{"formula": "Ga2NP", "sg": "P3m1, #156", "case": "uniaxially strained by -1.2% along [0001]", "xc": "DFT (r2SCAN)", "average DOS within approximately ±0.2 eV of the Fermi level [states/eV per atom]": 0.059, "elastic strain energy [meV atom⁻¹]": 1.778, "uniaxial stress (tension positive) [GPa]": -3.045}
{"formula": "V2MoRu", "sg": "Fm-3m, #225", "case": "at p = 4.5 GPa", "xc": "MACE-MPA-0 (machine-learned potential)", "lowest optical phonon frequency at Γ (imaginary shown as negative) [cm^-1]": 195.0}
{"formula": "SnGeSi2O8", "sg": "Imm2, #44", "case": "ε_biax = -1% in the (001) plane", "xc": "DFT (PBEsol)", "cell volume per atom [Å³/atom]": 9.2}
{"formula": "Ga4TeSe2S", "sg": "P3m1, #156", "xc": "PET-MAD-S 1.6+D3(BJ) (machine-learned potential)", "modulus of rigidity (Hill average) [GPa]": 19.99, "VRH-averaged elastic modulus E [GPa]": 49.56, "c11 [GPa]": 93.50, "c12 [GPa]": 24.46, "c13 [GPa]": 10.35, "c33 [GPa]": 38.89}
{"formula": "cubic barium stannate", "xc": "DFT (PBEsol)", "modulus of rigidity (Hill average) [GPa]": 96.31, "VRH-averaged elastic modulus E [GPa]": 238.2, "ν_VRH": 0.237, "longitudinal sound velocity v_l (polycrystalline) [km s⁻¹]": 6.231, "polycrystalline transverse sound velocity [km s⁻¹]": 3.659, "measured": "shear modulus = 99.9 GPa (ceramic, 298 K, 95% dense), Young's modulus = 244 GPa (cubic, ceramic, 298 K, about 95% dense), Poisson's ratio = 0.22 (cubic, ceramic), longitudinal speed of sound = 6373 m/s (cubic, ceramic, about 95% dense, ultrasonic pulse-echo), transverse speed of sound = 3814 m/s (ceramic, 95% dense, ultrasonic pulse-echo)"}
{"formula": "PbZnTe2", "sg": "P3m1", "xc": "r2SCAN+rVV10", "cell volume per atom [Å³/atom]": 35.8}
{"formula": "PbRu3O8", "sg": "Cmmm, #65", "case": "ε_biax = -1% in the (001) plane", "xc": "DFT (PBEsol)", "cell volume per atom [Å³/atom]": 11.4}
{"formula": "Sn2Si3Ge5", "sg": "Imm2, #44", "case": "uniaxially strained by +1.5% along [010]", "xc": "DFT-LDA", "elastic strain energy [meV atom⁻¹]": 2.046, "uniaxial stress (tension positive) [GPa]": 1.887}
{"formula": "Si4GeCSn2", "sg": "Cm", "case": "-0.75% biaxial strain in the (001) plane", "xc": "DFT (r2SCAN)", "calculated energy band gap [eV]": 0.00}
{"formula": "4H-silicon carbide", "case": "biaxially strained by -2.4% in the (0001) plane, cell otherwise fixed", "xc": "DFT (PBE)", "static dielectric constant": 10.3, "measured": "unstrained SiC (4H, P63mc): static permittivity = 9.7 (300 K)"}
{"formula": "Co2AgPd", "sg": "P2/m, #10", "xc": "DFT (PBEsol)", "average DOS within approximately ±0.2 eV of the Fermi level [states/eV per atom]": 1.196, "average electron speed at the Fermi level [10⁵ m/s]": 2.766, "near-E_F spin polarization [%]": -74.52, "largest local spin magnetic moment μ_spin [μB]": 1.811}
{"formula": "ZrNb2N3", "sg": "P-3m1, #164", "xc": "DFT (r2SCAN)", "average DOS within approximately ±0.2 eV of the Fermi level [states/eV per atom]": 0.399}